PBEsol predicts that the (100) surface plane of LaPt (Cmcm, orthorhombic) (7.9 Å thick layer) has a DOS within ~0.2 eV of E_F of 0.799 states/eV per atom.
HSE06 gives the (001) surface plane of TaIrSi (Pnma, orthorhombic) (7.3 Å thick layer) a DOS within ~0.2 eV of E_F of 0.421 states/eV per atom.
HSE06 gives a (110) film of Ca3SnSe4 (about 12 Å thick ({100} on the underlying cubic axes), with Mg for the outermost Ca) a conduction band minimum below the vacuum level of 3.5 eV.
r2SCAN gives Hg4ZnCd5S6Te4 (Cm) a mean atomic volume of 29 Å³/atom.
HSE06 gives the Cl_O defect in K2SO3 (potassium sulfite) (P-3m1, trigonal) (1/18 substitution) a calculated HOMO-LUMO energy gap ΔE_HL of 2.644 eV, a total magnetization of the cell of 1 Bohr magnetons and a max. atomic spin moment m_s of 0.353 Bohr magnetons.
PBEsol gives Cr8B3C (P422, tetragonal) a DOS within ~0.4 eV of E_F of 0.837 states/eV per atom and a formation energy referenced to the I4/mcm phases of Cr2B and Cr2C of -3.596 meV per atom.
LDA gives KCl3 (potassium trichloride) (P-1, triclinic) a calculated band gap of 2.2 eV.
PBEsol predicts that Nb2MoGe2 (P4/mbm, tetragonal) has a formation enthalpy of -0.4 eV atom⁻¹.
r2SCAN+SOC predicts that the Pb_In defect (site 1 of 3) in In6GaAs7 (I-4m2, tetragonal) (1/12 substitution) (remark: doubtful: it includes the strain energy of another functional's geometry) has a substitution energy of 1.5 eV.
PBEsol gives SnSi5C3Ge3 (Pmm2, orthorhombic) a DOS within ~0.4 eV of E_F of 0.137 states/eV per atom.
HSE06 gives a (100)-oriented film of CaY2Zn2 (≈12-Å-thick layer, indices in the ordered crystal's lattice basis) a DOS within ~0.2 eV of E_F of 0.713 states/eV per atom.
GAM predicts that Y2AlFeI2 (Cm) has a calculated band gap of 0.0 eV.
PBEsol gives LaIrGe (P63/mmc, hexagonal) a mean atomic volume of 22 Å³/atom.
GAM predicts that the Cs_Ba defect (site 2 of 2) in Ba2Bi2O7 (Imma, orthorhombic) (1/8 substitution) (remark: doubtful: it includes the strain energy of another functional's geometry) has a substitution energy of 4.5 eV.
r2SCAN gives the (11-20) surface plane of Ti4SnBiN2 (P-6m2, hexagonal) (8.0 Å thick layer) a calculated band gap of 0.0 eV.
MACE-MPA-0 (machine-learned potential) predicts that Nb4Ir5Zn (P4/mmm, tetragonal) has a VRH shear modulus G of 95.50 GPa, a Hill Young's modulus E_H of 252.8 GPa, an elastic stiffness c11 of 396.6 GPa, an elastic stiffness c12 of 138.8 GPa, an elastic stiffness c13 of 184.4 GPa and an elastic stiffness c33 of 343.6 GPa.